Compound, System, Method, Remark, Result
bare tungsten(110), "reaction [C11H26NSi]* + HfCp(NMe2)3 → NMe2* + [C11H26NSi]Hf(C5H5)(NMe2)2* (HfCp(NMe2)3 = (cyclopentadienyl)tris(dimethylamido)hafnium) at a full inhibitor layer of (dimethylamino)dimethyl(octyl)silane (bound by SiMe2(nOct)(NMe2) → SiC11H26N* + CH3*; 1.3 per nm²), cell footprint 1.48 nm²", optB88-vdW//r2SCAN+rVV10, "not checked against measurements; from a constrained structure, not a true saddle", transition-state energy (relative to the separated reactants) 3.68 eV; activation barrier (from the adsorbed state) 4.89 eV
(-111) facet of monoclinic HfO2 bearing 2.3 terminal and 2.3 bridging hydroxyl (OH) groups per square nanometer, "reaction O-H* + MoO2Cl2 → O-MoO2Cl* + HCl at a full inhibitor layer of (dimethylamino)trimethylsilane (bound by SiMe3(NMe2) + H* → SiC3H9* + C2H7N; 3.1 per nm²), less one molecule per cell,, cell footprint 1.31 nm²", optB88-vdW//r2SCAN+rVV10, not checked against measurements; a lower path may exist; the reference layer relaxed to a lower form; the top may be a constrained point on the way into the layer, "transition-state energy (relative to the separated reactants) -0.31 eV; shift of the transition-state energy by the inhibitor (inhibited less uninhibited surface, each at its best site) 1.37 eV"
bare ruthenium(0001), "reaction [C6H5O]* + Hf(NMe2)4 → NMe2* + [C6H5O]Hf(NMe2)3* (Hf(NMe2)4 = tetrakis(dimethylamido)hafnium) at a full inhibitor layer of phenol (bound by phenol → C6H5O* + ½ H2; 2.5 per nm²), less one molecule per cell,, cell footprint 1.57 nm²", r2SCAN+rVV10, not checked against measurements; an unconfirmed saddle, transition-state energy (relative to the separated reactants) -0.33 eV; activation barrier (from the adsorbed state) 0.81 eV
hydrogen-terminated 4H-SiC(0001) surface with one H bonded to each topmost Si, "reaction Si-H* + Hf(MeCp)2Me(OMe) → Si-Hf(MeCp)2(OMe)* + CH4 (Hf(MeCp)2Me(OMe) = methoxo(methyl)bis(methylcyclopentadienyl)hafnium), cell footprint 0.98 nm²", HSE06-D3(BJ)//r2SCAN+rVV10 with a ωB97M-V cluster correction, r2SCAN+rVV10 missed its lab check on barriers; a lower path may exist; on the hexagonally stacked one of this polytype's two terraces, transition-state energy (relative to the separated reactants) 1.99 eV